DFT results

Pd$_{3}$PtS$_{4}$ in Fmmm; MACE-MPA-0 (machine-learned potential); transverse acoustic velocity v$_{T}$ in polycrystalline form 1.875 km s⁻¹; Debye temperature derived from elastic moduli 235.4 K
Hg₄Cd₄SSeTe₆ in Pmm2, No. 25; Stillinger-Weber (force field); transverse acoustic velocity v$_{T}$ in polycrystalline form 1.619 km s⁻¹; Debye temperature derived from elastic moduli 170.4 K